Compound, Space group, Case, Theory, Remark, Result
Fe3Al2, No. 43, -, HSE06 hybrid DFT, doubtful: it includes the strain energy of another functional's geometry, formation energy per atom -0.08 eV atom⁻¹
SrAuBi2, -, "(100) thin film, with a thickness of about 7 Å, orientation given in the ordered crystal's own axes", DFT (PBEsol), doubtful, mean density of states in a window of roughly ±0.2 eV centred on E_F 0.608 states/eV per atom
fergusonite LuNbO4, No. 15, "Sb at the Nb position, 1-in-4 replacement", DFT (PBEsol), -, ΔE_sub 4.89 eV
Mg3MoN4, C2/m, "(001) surface, 12.1 Å film", HISS, -, calculated band gap E_g 3.61 eV
Al3BN2P2, No. 156, "neutral B on the Al site (site 2 of 3), 32-atom simulation cell", r2SCAN meta-GGA, -, average outward displacement of the defect's nearest neighbors -0.240 angstrom; max. displacement of host atoms 0.240 angstrom
GaBiTe2, No. 166, -, DFT (PBEsol), -, wavenumber of the lowest-lying optical phonon at the Brillouin zone centre (negative if imaginary) 44.97 cm-1
Sc2AlN, P63/mmc, "C substituting for N, 12.5% C", DFT-LDA, -, mean density of states in a window of roughly ±0.4 eV centred on E_F 0.604 states/eV per atom
PtAu3, No. 187, -, r2SCAN meta-GGA, -, unit cell dimension a 2.844 angstrom; length of lattice vector c 9.671 angstrom; density ρ 19.27 g/cm3; average distance from each atom to its closest neighbor 2.844 angstrom; minimum nearest-neighbour distance 2.844 angstrom
Si2Se, -, "neutral Si on the Se site in a sheet, 24-atom simulation cell", BLYP, -, conduction band minimum below the vacuum level 4.26 eV
Sr3Cu9Al2, No. 12, "Ni at the Cu position (4-fold site), 1-in-18 replacement", r2SCAN+rVV10, -, mean density of states in a window of roughly ±0.4 eV centred on E_F 0.418 states/eV per atom
Sc2Zn2Sn, No. 12, -, vdW-DF2, -, mean density of states in a window of roughly ±0.4 eV centred on E_F 0.765 states/eV per atom
Na2TlAs, No. 11, "(010) face, 11.3 Å thick layer", optB86b-vdW, -, IP 3.57 eV
La2Bi2O4TeSe, No. 6, -, r2SCAN meta-GGA, -, formation energy per atom -2.17 eV atom⁻¹
B2 IrAl, -, "Li at the Ir position, 1-in-16 replacement", r2SCAN meta-GGA, -, ΔE_sub 0.79 eV
CsKCd2Sb2, P-3m1, "(11-20) surface, 4.8 Å film", TASK, -, calculated min. direct gap 2.084 eV
ordered In0.25Al0.75Te0.5S0.5, No. 8, -, HSE06+D3, -, volume per atom 27.4 A^3/atom